Computed values

alpha-oxygen, ε_[010] = +2%, uniaxial; BEEF-vdW (remark: doubtful: a reported test of magnetic order or of stability may not show what is said of it); magnetization M 1.00 μ_B/atom
orthorhombic Pd6CoPtNi4 [Amm2]; DFT (PBEsol); magnetization M 0.60 μ_B/atom
tetragonal cesium tetrafluoromanganate(II) (Cs2MnF4) [I4/mmm]; PBEsol+SOC (remark: not the ground state); magnetization M 0.71 μ_B/atom
trigonal TaOsAgO6 [P312], +2% equibiaxial strain in (0001), other strain components zero; OFR2; magnetization M 0.22 μ_B/atom
tetragonal Pb4MnSe2Te3 [I4mm], biaxial ε_∥ = -2.4%, (001) plane; r²SCAN+rVV10 (remark: not the ground state); magnetization M 0.50 μ_B/atom
rutile vanadium dioxide [P42/mnm], under +3% shear between [001] and [100]; HSE06 hybrid DFT; magnetization M 0.33 μ_B/atom
tetragonal Co2NiSn [P4/mmm], in the Pd2NiSn lattice; DFT (PBEsol); magnetization M 0.59 μ_B/atom
CsCl-type CuTi; WC (remark: doubtful); magnetization M 0.43 μ_B/atom
tetragonal URu2Si2 [I4/mmm]; r2SCAN meta-GGA (remark: not the ground state); magnetization M 0.00 μ_B/atom
cubic Co3NiAl4 [Im-3m]; DFT (PBEsol); magnetization M 0.09 μ_B/atom
rhombohedral Ti3Cr2C2N3 [R3m]; SCAN+rVV10; magnetization M 0.48 μ_B/atom
RbCrSe2 [R-3m], spins parallel; optPBE-vdW; magnetization M 0.75 μ_B/atom
trigonal VSn3S8 [P3m1]; rev-vdW-DF2; magnetization M 0.08 μ_B/atom
tetragonal La2MnPd3P4 [P-4m2]; r2SCAN meta-GGA (remark: not the ground state); magnetization M 0.43 μ_B/atom
monoclinic Ni3PtAu2Cu9 [Cm]; HSE06 hybrid DFT; magnetization M 0.19 μ_B/atom
tetragonal CoNi5 [P4/mmm], biaxial ε_∥ = +0.5%, (001) plane; r²SCAN-L; magnetization M 0.81 μ_B/atom